DFT results

- Ta4Rh5 (#139), (100) surface, film thickness 4.2 Å: PET-OMat-S (machine-learned potential) specific surface energy 2.7 J m⁻²
- Ca2YAu2AgIn3 (#38), (010) surface, film thickness 20.3 Å: DFT (r2SCAN) specific surface energy 1.0 J m⁻²